Calculated properties

ordered Sb2Se0.5S0.5Te2 (Pm, no. 6), two-dimensional crystal, 1-layer-thick film / PBE+D3(BJ) (remark: doubtful) / ionization potential (IP): 5.05 eV